r2SCAN gives Re incorporated on the Al sublattice (Re_{Al}) (next to 1 N) in Al6C3N2 in No. 166 (1 in every 24 substituted) (remark: doubtful) a net spin moment of the cell of 0.403 μB. r2SCAN+rVV10 gives Cr incorporated on the vanadium sublattice (Cr_{V}) in O5VY2 in No. 15 (1 in every 4 substituted) a net spin moment of the cell of 5 μB and a largest spin moment on one atom of 1.470 μB. rVV10 gives Br incorporated on the S sublattice (Br_{S}) (site 2 of 3) in MoS3SeW in No. 164 (1 in every 18 substituted) (remark: doubtful) a net spin moment of the cell of 0.250 μB and a largest spin moment on one atom of 0.057 μB. r2SCAN+D3(BJ)-ATM gives Na incorporated on the Ca sublattice (Na_{Ca}) in CaHfLa2O6 in No. 14 (1 in every 4 substituted) a net spin moment of the cell of 1 μB and a largest spin moment on one atom of 0.078 μB. optB88-vdW gives Nb incorporated on the Se sublattice (Nb_{Se}) in MgO4Se in No. 82 (1 in every 8 substituted) a net spin moment of the cell of 1 μB and a largest spin moment on one atom of 0.202 μB. LDA predicts that Lu substituting for Ba (8-fold site) in Ba3SiO5 in I4/mcm (1 in 12) (remark: doubtful: the moment doesn't fit the electron count, so bands are partly filled on this k-mesh) has a net spin moment of the cell of 0.899 μB and a largest spin moment on one atom of 0.222 μB. r2SCAN predicts that In substituting for Zn (next to 2 S and 2 Se) in Cd2Zn3S2Se3 in Imm2 (1 in 9) (remark: doubtful: the moment doesn't fit the electron count, so bands are partly filled on this k-mesh) has a net spin moment of the cell of 0.875 μB and a largest spin moment on one atom of 0.212 μB. r2SCAN gives N incorporated on the O sublattice (N_{O}) in Ba2O6SnTi in No. 225 (1 in every 24 substituted) a net spin moment of the cell of 0.999 μB and a largest spin moment on one atom of 0.547 μB. DD-RSH-CAM gives Y incorporated on the Ca sublattice (Y_{Ca}) in CaIPSr in No. 160 (1 in every 7 substituted) (remark: doubtful) a net spin moment of the cell of 0.250 μB and a largest spin moment on one atom of 0.039 μB. LDA gives P incorporated on the O sublattice (P_{O}) (site 2 of 3) in Cs3HO8Se2 phase III (12.5% P-doped) a net spin moment of the cell of 1 μB and a largest spin moment on one atom of 0.315 μB. mTASK gives P incorporated on the O sublattice (P_{O}) (site 4 of 11) in Ca5Ge3O11 in No. 2 (1 in every 22 substituted) a net spin moment of the cell of 1 μB and a largest spin moment on one atom of 0.400 μB. r2SCAN predicts that Y incorporated on the Ba sublattice (Y_{Ba}) in Ba3NaO6Ru in No. 167 (1 in every 12 substituted) (remark: not the ground state) has a net spin moment of the cell of 11 μB and a largest spin moment on one atom of 1.662 μB. PBEsol predicts that a neutral O vacancy (3-fold site) in NaAgN2O4 in Fdd2 (32-atom cell) has a net spin moment of the cell of 1.999 μB. r2SCAN0 predicts that a neutral Ni interstitial (Ni_{i}) in Ba4NiO6 in No. 167 (calculated in a cell of 44 atoms) has a net spin moment of the cell of 4 μB and a largest spin moment on one atom of 1.630 μB. r2SCAN+D3(BJ) gives P incorporated on the S sublattice (P_{S}) in Mo2SSe2Te in No. 187 (25% P-doped) (remark: doubtful) a net spin moment of the cell of 0.168 μB and a largest spin moment on one atom of 0.040 μB. LDA+U+SOC predicts that vanadium incorporated on the Cu sublattice in CuO3Si in No. 51 (25% V-doped) (remark: not the ground state) has a net spin moment of the cell of 3.991 μB, a largest spin moment on one atom of 1.839 μB and a largest orbital moment on one atom, in size of 0.100 μB. PBEsol+D3(BJ) predicts that Te incorporated on the Sb sublattice (Te_{Sb}) in CsSbSn in No. 186 (1 in every 8 substituted) (remark: doubtful: the moment doesn't fit the electron count, so bands are partly filled on this k-mesh) has a net spin moment of the cell of 0.667 μB and a largest spin moment on one atom of 0.136 μB. r2SCAN+D3(BJ) predicts that Re incorporated on the Ta sublattice (Re_{Ta}) in O5Ta2 in No. 65 (1 in every 8 substituted) has a net spin moment of the cell of 2 μB. r2SCAN+D3(BJ)-ATM gives O incorporated on the Cl sublattice (O_{Cl}) (4-fold site) in CdCl3K in No. 74 (1 in every 18 substituted) a net spin moment of the cell of 1 μB and a largest spin moment on one atom of 0.906 μB. PBEsol predicts that a neutral Br vacancy (site 1 of 2) in CsCuBr3 in I4/mmm (30-atom cell) (remark: doubtful) has a net spin moment of the cell of 0.160 μB and a largest spin moment on one atom of 0.045 μB. LDA predicts that Cd incorporated on the In sublattice (Cd_{In}) in Ga5InS6 in No. 156 (1 in every 4 substituted) (remark: doubtful: the moment doesn't fit the electron count, so bands are partly filled on this k-mesh) has a net spin moment of the cell of 0.776 μB and a largest spin moment on one atom of 0.111 μB. N12 gives S substituting for Se (4-fold site) in Fe3Se4 in R-3 (1 in 16) a net spin moment of the cell of 16.07 μB and a largest spin moment on one atom of 1.400 μB. r2SCAN gives a neutral missing Al atom (V_{Al}) (site 4 of 4) in Al4N8Sc3Y in No. 8 (calculated in a cell of 48 atoms) (remark: doubtful: the moment doesn't fit the electron count, so bands are partly filled on this k-mesh) a net spin moment of the cell of 2.122 μB and a largest spin moment on one atom of 0.455 μB. LDA gives Cu incorporated on the Zn sublattice (Cu_{Zn}) (site 3 of 4) in Cd3O7Zn4 in No. 8 (1 in every 12 substituted) (remark: doubtful) a net spin moment of the cell of 0.000 μB and a largest spin moment on one atom of 0.000 μB. r2SCAN gives As incorporated on the Te sublattice (As_{Te}) (site 1 of 5) in Cd4Mg2SeTe5 in No. 156 (1 in every 15 substituted) (remark: doubtful: the moment doesn't fit the electron count, so bands are partly filled on this k-mesh) a net spin moment of the cell of 0.525 μB and a largest spin moment on one atom of 0.100 μB. WC predicts that K substituting for Sr (10-fold site) in Sr3AlO4F in I4/mcm (1 in 12) (remark: doubtful: the moment doesn't fit the electron count, so bands are partly filled on this k-mesh) has a net spin moment of the cell of 0.584 μB and a largest spin moment on one atom of 0.062 μB. r2SCAN predicts that a neutral missing O atom (V_{O}) in IORb3 in No. 194 (calculated in a cell of 30 atoms) (remark: doubtful: the moment doesn't fit the electron count, so bands are partly filled on this k-mesh) has a net spin moment of the cell of 0.744 μB and a largest spin moment on one atom of 0.011 μB. SCAN predicts that Hf incorporated on the Sc sublattice (Hf_{Sc}) (site 2 of 2) in O6Sc2TiV in No. 146 (25% Hf-doped) (remark: not the ground state) has a net spin moment of the cell of 7 μB and a largest spin moment on one atom of 2.439 μB. LDA+U gives Cu incorporated on the Cd sublattice (Cu_{Cd}) in CdGeO4Zn in No. 63 (1 in every 4 substituted) a net spin moment of the cell of 1 μB and a largest spin moment on one atom of 0.663 μB. MN15-L predicts that H substituting for O (5-fold site) in Ba4Ta2O9 in P63/m (1 in 18) has a net spin moment of the cell of 1 μB and a largest spin moment on one atom of 0.288 μB. WC predicts that Pb incorporated on the Al sublattice (Pb_{Al}) (6-fold site) in AlGaMgO4 in No. 8 (1 in every 8 substituted) has a net spin moment of the cell of 0.926 μB and a largest spin moment on one atom of 0.226 μB. SOGGA gives a neutral Na interstitial (Na_{i}) in F6NaSrV in No. 149 (calculated in a cell of 27 atoms) a net spin moment of the cell of 7 μB and a largest spin moment on one atom of 2.134 μB.